First-principles data

Al$_{2}$GaScN$_{4}$ (#99), uniaxial [100] strain of -3% / PBE / lowest q = 0 optical phonon frequency ν$_{opt}$ (minus sign if imaginary) 149.8 cm⁻¹
ScFe5 (P6/mmm) / MACE-MPA-0 (machine-learned potential) / lowest q = 0 optical phonon frequency ν$_{opt}$ (minus sign if imaginary) 118.5 cm⁻¹
TiSiO$_{4}$ (#65), -2% (001) biaxial strain / PBE (remark: doubtful) / lowest q = 0 optical phonon frequency ν$_{opt}$ (minus sign if imaginary) 102.5 cm⁻¹ / ε$_{∞}$ (isotropic average) 5.677
TaHf (#123) / SCAN / lowest q = 0 optical phonon frequency ν$_{opt}$ (minus sign if imaginary) 35.30 cm⁻¹
Pt$_{2}$SnS$_{6}$ (#164) / rev-vdW-DF2 / lowest q = 0 optical phonon frequency ν$_{opt}$ (minus sign if imaginary) 27.89 cm⁻¹
AlGaNP (#156) / PBEsol / lowest q = 0 optical phonon frequency ν$_{opt}$ (minus sign if imaginary) 114.7 cm⁻¹
CrOCl, sheet / PBE+U / lowest q = 0 optical phonon frequency ν$_{opt}$ (minus sign if imaginary) 83.03 cm⁻¹
Pb5SSeTe3 (I4mm) / PET-MAD-S 1.6 (machine-learned potential) / lowest q = 0 optical phonon frequency ν$_{opt}$ (minus sign if imaginary) -90.99 cm⁻¹
Ta$_{2}$LiNaO$_{6}$ (#38) / SevenNet-0 (machine-learned potential) / lowest q = 0 optical phonon frequency ν$_{opt}$ (minus sign if imaginary) -179.4 cm⁻¹
Cu$_{5}$Co$_{9}$ (#156) / EAM (force field) / lowest q = 0 optical phonon frequency ν$_{opt}$ (minus sign if imaginary) 27.02 cm⁻¹
cubic BaSnO3 (Pm-3m), +2.4% biaxial strain in the (110) plane, other dimensions held / rigid-ion Morse (force field) / lowest q = 0 optical phonon frequency ν$_{opt}$ (minus sign if imaginary) 123.8 cm⁻¹
Ti$_{3}$CN$_{2}$ (#71) / GFN1-xTB (tight binding) / lowest q = 0 optical phonon frequency ν$_{opt}$ (minus sign if imaginary) 177.2 cm⁻¹
spinel TiCo$_{2}$O$_{4}$ (#227) / PBEsol / lowest q = 0 optical phonon frequency ν$_{opt}$ (minus sign if imaginary) 89.41 cm⁻¹
Zr$_{2}$CN (#123), -1.5% (100) biaxial strain / PBE / lowest q = 0 optical phonon frequency ν$_{opt}$ (minus sign if imaginary) 214.4 cm⁻¹
RuAg (#187) / MACE-MPA-0 (machine-learned potential) / lowest q = 0 optical phonon frequency ν$_{opt}$ (minus sign if imaginary) 86.19 cm⁻¹
ordered Mg$_{0.25}$Zn$_{0.75}$O (#156) / AM05 / lowest q = 0 optical phonon frequency ν$_{opt}$ (minus sign if imaginary) 69.61 cm⁻¹
B2 MgTl (Pm-3m), -0.75% biaxial strain in the (001) plane / PBEsol / lowest q = 0 optical phonon frequency ν$_{opt}$ (minus sign if imaginary) 150.9 cm⁻¹
SnZrPb$_{2}$O$_{6}$ (#87) / SevenNet-0 (machine-learned potential) / lowest q = 0 optical phonon frequency ν$_{opt}$ (minus sign if imaginary) -83.92 cm⁻¹
Sb$_{2}$SeTe$_{2}$, sheet, uniaxially strained by +1% along a shortest lattice vector, transverse dimensions unchanged / MACE-MPA-0 (machine-learned potential) / lowest q = 0 optical phonon frequency ν$_{opt}$ (minus sign if imaginary) 48.90 cm⁻¹
NbTiSi$_{4}$ (#38) / PET-OMAD-S (machine-learned potential) / lowest q = 0 optical phonon frequency ν$_{opt}$ (minus sign if imaginary) 158.6 cm⁻¹
niggliite (SnPt), uniaxial [11-20] strain of -2% / PBEsol / lowest q = 0 optical phonon frequency ν$_{opt}$ (minus sign if imaginary) 76.49 cm⁻¹
MoSeS (P-3m1), +3.6% biaxial strain in the (0001) plane / PBE+D3(BJ) / lowest q = 0 optical phonon frequency ν$_{opt}$ (minus sign if imaginary) 29.76 cm⁻¹
WZ InAs / PBE / lowest q = 0 optical phonon frequency ν$_{opt}$ (minus sign if imaginary) 39.25 cm⁻¹
Pb$_{2}$Zn (#140) / PET-OMAD-S (machine-learned potential) / lowest q = 0 optical phonon frequency ν$_{opt}$ (minus sign if imaginary) 34.62 cm⁻¹
Sn2GeSe6, sheet, +3% biaxial strain in its plane / PBEsol / lowest q = 0 optical phonon frequency ν$_{opt}$ (minus sign if imaginary) 57.38 cm⁻¹
ordered MoS$_{0.5}$Se$_{1.5}$, sheet, uniaxially strained by +1% along a shortest lattice vector / PBE / lowest q = 0 optical phonon frequency ν$_{opt}$ (minus sign if imaginary) 112.5 cm⁻¹
Cu$_{3}$F$_{2}$Br$_{4}$ (#139) / LDA (remark: doubtful) / lowest q = 0 optical phonon frequency ν$_{opt}$ (minus sign if imaginary) 59.58 cm⁻¹
Al$_{2}$LaKAs$_{2}$ (#6) / PET-OMAD-S (machine-learned potential) / lowest q = 0 optical phonon frequency ν$_{opt}$ (minus sign if imaginary) 67.98 cm⁻¹
SnPbLi (#194) / MACE-MPA-0 (machine-learned potential) / lowest q = 0 optical phonon frequency ν$_{opt}$ (minus sign if imaginary) -25.51 cm⁻¹
BaCl$_{2}$ (#189), uniaxial [11-20] strain of -0.5% / PBEsol / lowest q = 0 optical phonon frequency ν$_{opt}$ (minus sign if imaginary) 42.02 cm⁻¹
cubic SrSnO3 (Pm-3m) / PBEsol (remark: doubtful) / lowest q = 0 optical phonon frequency ν$_{opt}$ (minus sign if imaginary) 60.65 cm⁻¹
NiRuNb$_{2}$Si$_{2}$ (#166) / MACE-MPA-0 (machine-learned potential) / lowest q = 0 optical phonon frequency ν$_{opt}$ (minus sign if imaginary) 90.65 cm⁻¹